DFT results

| crystal | system | theory | hole mass (harmonic mean over directions) [m_e] |
|---|---|---|---|
| orthorhombic silicon diselenide | under biaxial strain of +3% in the (100) plane, other dimensions fixed | PBEsol+D3(BJ) | 1.359 |